First-principles data

Formula, Space group, Theory, Bulk modulus [GPa]
cesium titanium fluoride CsTiF₅, "Pnma, No. 62", r2SCAN+rVV10, 24